* Cu₂ZnSiS₂Te₂ in C2, No. 5, -0.75% isotropic strain within the (001) plane: hybrid DFT (HSE06) lowest ω_opt(Γ) (< 0 if imaginary) 66.01 cm^-1
* InAl₃P₃Sb in Pmm2, No. 25: DFT-LDA lowest ω_opt(Γ) (< 0 if imaginary) 63.82 cm^-1